{"formula": "Σ31 (7-32)[11-2] symmetric tilt grain boundary in diamond-cubic Si", "xc": "DFT (r2SCAN)", "remark": "not checked against measurements", "work of cleaving the perfect crystal on the boundary's planes [J/m²]": 3.24}
{"formula": "the Σ5 (110)/(7-10)[001] asymmetric tilt grain boundary in bcc Ta", "xc": "DFT (r2SCAN)", "remark": "not checked against measurements", "work of cleaving the perfect crystal on the boundary's planes [J/m²]": 5.34}